Simulation summary

crystal	space group	system	method	remark	highest optical phonon frequency at Γ [1/cm]
tetragonal CdPt5P	P4/mmm, tetragonal	-	HSE06	without LO-TO splitting	328
Sc3RuAg2	P4/mmm	+2% uniaxial strain along [001], other dimensions held	r2SCAN	without LO-TO splitting	283
tetragonal NbW3	P4/mmm, tetragonal	-	PET-MAD-S 1.6 (machine-learned potential)	without LO-TO splitting	229
L21 FeCo2Ga	-	-0.75% axial strain in the [111] direction	HSE06	without LO-TO splitting	260